Zr3ON (space group R3c, no. 161) by MS1 (remark: doubtful: it includes the strain energy of another functional's geometry) → energy of mixing from Zr3O2 and Zr3N2 in the R-3c structure -9.580 meV/atom